Computed values

| Compound | Case | Theory | Remark | Electron affinity from the bulk CBM at the positive polar surface [eV] | χ (bulk CBM, P⁻ surface) [eV] |
|---|---|---|---|---|---|
| unsupported (101) nanosheet comprising 4 cationic layers of orthorhombic Pca21-ZrO2 | polar direction c, 37 Å² surface cell with 1 H⁺ attached to the negative face and 1 OH⁻ to the positive face | r2SCAN+rVV10 | not checked against measurements; sensitive to the arrangement of H; the k-mesh can miss a band edge | 1.97 | 2.17 |